First-principles data

compound & theory & remark & thermochemical threshold energy at 0 K [eV] \\
\hline
gas-phase dissociative ionization e⁻ + ZrCp(NH2)3 → ZrCp(NH2)2 + NH2⁺ + 2 e⁻ & B2GP-PLYP-D3(BJ)//ωB97X-D3(BJ) & not checked against measurements & 15.13 \\
reaction RhOI(g) + e⁻ → RhO⁺(g) + I⁻(g) + e⁻ & B2GP-PLYP-D3(BJ)//ωB97X-D3(BJ) & not checked against measurements & 8.18 \\
gas-phase dissociative electron attachment e⁻ + GaMe2(AsH3) → GaMe2⁻ + AsH3 & B2GP-PLYP-D3(BJ)//ωB97X-D3(BJ) & not checked against measurements & -0.68 \\
gas-phase dissociative electron attachment e⁻ + ZrCl2(NEt2) → ZrCl2 + NEt2⁻ & B2GP-PLYP-D3(BJ)//ωB97X-D3(BJ) & not checked against measurements & 3.57 \\
reaction RuO(OH)(g) + e⁻ → Ru(OH)⁺(g) + O(g) + 2e⁻ & CCSD(T)//ωB97X-D3(BJ) & not checked against measurements; a large triples correction; a ground state's spin is unsure & 13.14 \\
the gas-phase ion-pair formation e⁻ + FeBr(CO) → Fe(CO)⁺ + Br⁻ + e⁻ & B2GP-PLYP-D3(BJ)//ωB97X-D3(BJ) & not checked against measurements & 7.74 \\
the gas-phase ion-pair formation e⁻ + AlFBr2 → AlBr2⁺ + F⁻ + e⁻ & CCSD(T)//ωB97X-D3(BJ) & not checked against measurements & 10.80 \\
the gas-phase dissociative electron attachment e⁻ + Ni(O2CH)2 → Ni(O2CH) + O2CH⁻ & r²SCAN-D4//ωB97X-D3(BJ) & not checked against measurements; a ground state's spin is unsure & 1.01 \\